- initially bare Ge(100), with buckled dimers (p(2×2)), then modified (added HF: 1.6 per nm²), recoil ejection of GeF from the surface, kick along the outward normal to the group GeF as a whole, which has 3 Ge-Ge bonds to the surface and whose Ge lies 1.68 Å below the highest atom, 1.28 nm² cell at 0 K: r2SCAN (remark: Bader's method divides the host's own bonds unreliably) initial Bader charge of the Ge recoil atom 0.63 e, mean Bader charge on the bonded Ge neighbors before the kick 0.06 e